DFT results

rev-vdW-DF2 gives an adatom of H on free-standing monolayer WS2 (2H) under 2% biaxial tension (remark: not checked against measurements) a binding energy of the free neutral atom to the sheet (positive if bound) of 0.59 eV.
r2SCAN+rVV10 gives Ag adatom on free-standing monolayer 2H-WSe2 (remark: not checked against measurements) a binding energy of the free neutral atom to the sheet (positive if bound) of 0.71 eV.